Simulation summary

With rev-vdW-DF2, we obtain for an ordered monolayer of the aminosilane C16H34F3NSi (O-H* + R-SiMe2(NMe2) → O-SiMe2R* + HNMe2, R = 12,12,12-trifluorododecyl) on hydroxylated α-Al2O3(0001), with 15.3 bridging OH per nm² (2.04 molecules per nm², 2 per cell) a N_gauche in the tails of 1 per cell, an average number of bonds to the surface of 1 per molecule and an average Si(molecule)–O(surface) bond distance of 1.67 Å.
Calculations on an ordered monolayer of the amine C12H27N (R-NH2 → RNH2*, R = dodecyl) on uncoated hexagonal La2O3 (0001) (2.99 molecules per nm², 2 per cell) with rev-vdW-DF2 yield a N_gauche in the tails of 0 per cell, an average number of bonds to the surface of 1 per molecule and an average N(molecule)–La(surface) bond distance of 2.73 Å.
With rev-vdW-DF2, we obtain for an ordered monolayer of the phosphonic acid C8H19O3P (R-PO(OH)2 → RPO3* + H2, R = octyl) on clean Rh(111) (4.02 molecules per nm², 1 per cell) a N_gauche in the tails of 0 per cell, an average number of bonds to the surface of 3 per molecule and an average O(molecule)–Rh(surface) bond distance of 2.04 Å.
With rev-vdW-DF2, we obtain for an ordered monolayer of the sulfonic acid C18H38O3S (R-SO3H → RSO3* + ½ H2, R = octadecyl) on bare Al(111) (4.84 molecules per nm², 1 per cell) a N_gauche in the tails of 0 per cell, an average number of bonds to the surface of 2 per molecule and an average O(molecule)–Al(surface) bond distance of 1.98 Å.
With rev-vdW-DF2, we obtain for an ordered monolayer of the phosphonic acid C11H25O3P (R-PO(OH)2 → RPO3H* + ½ H2, R = undecyl) on clean Ni(111) (4.81 molecules per nm², 1 per cell) a N_gauche in the tails of 0 per cell, an average number of bonds to the surface of 2 per molecule and an average O(molecule)–Ni(surface) bond distance of 1.97 Å.
Calculations on an ordered monolayer of the alkyne C6H10 (R-C≡CH → RCC* + ½ H2, R = butyl) on clean Au(111) (4.58 molecules per nm², 1 per cell) with rev-vdW-DF2 (remark: without the herringbone reconstruction) yield a N_gauche in the tails of 0 per cell, an average number of bonds to the surface of 3 per molecule and an average C(molecule)–Au(surface) bond distance of 2.29 Å.
With rev-vdW-DF2, we obtain for an ordered monolayer of the alcohol C12H26O (R-OH → RO* + ½ H2, R = dodecyl) on clean Ir(111) (5.24 molecules per nm², 1 per cell) a N_gauche in the tails of 0 per cell, an average number of bonds to the surface of 1 per molecule and an O(molecule)–Ir(surface) bond length of 1.98 Å.
Calculations on an ordered monolayer of the silanetriol C8H20O3Si (O-H* + R-Si(OH)3 → O-Si(OH)2R* + H2O, R = octyl) on α-quartz SiO2(10-10) with 7.6 vicinal silanols per nm² (3.82 molecules per nm², 1 per cell) with rev-vdW-DF2 (remark: the silanes aren't cross-linked) yield a N_gauche in the tails of 0 per cell, an average number of bonds to the surface of 1 per molecule and a Si(molecule)–O(surface) bond length of 1.71 Å.
With rev-vdW-DF2, we obtain for an ordered monolayer of the amine C10H6F17N (R-NH2 → RNH2*, R = 1H,1H,2H,2H-perfluorodecyl) on bare Cu(100) (2.25 molecules per nm², 1 per cell) a N_gauche in the tails of 0 per cell, an average number of bonds to the surface of 1 per molecule and a N(molecule)–Cu(surface) bond length of 2.12 Å.
Calculations on an ordered monolayer of the phosphonic acid C18H39O3P (R-PO(OH)2 → RPO3H* + H*, R = octadecyl, H* on a surface anion) on pristine (110) surface of rutile GeO2 (4.2 molecules per nm², 3 per cell) with rev-vdW-DF2 (remark: sensitive to the slab's thickness; not every molecule is bonded to the surface; protons moved, so the layer isn't quite the equation's product) yield a N_gauche in the tails of 0 per cell, an average number of bonds to the surface of 1.33 per molecule and an average O(molecule)–Ge(surface) bond distance of 1.97 Å.
With rev-vdW-DF2, we obtain for an ordered monolayer of the thiol C8H18S (R-SH → RS* + ½ H2, R = octyl) on clean Pd(111) (3.81 molecules per nm², 1 per cell) (remark: r2SCAN+rVV10's magnetism here may be an artefact) a N_gauche in the tails of 0 per cell, an average number of bonds to the surface of 3 per molecule and an average S(molecule)–Pd(surface) bond distance of 2.43 Å.
Calculations on an ordered monolayer of the alkyne C6H10 (R-C≡CH → RCC* + ½ H2, R = butyl) on bare Ag(111) (4.63 molecules per nm², 1 per cell) with rev-vdW-DF2 yield a N_gauche in the tails of 0 per cell, an average number of bonds to the surface of 3 per molecule and an average C(molecule)–Ag(surface) bond distance of 2.30 Å.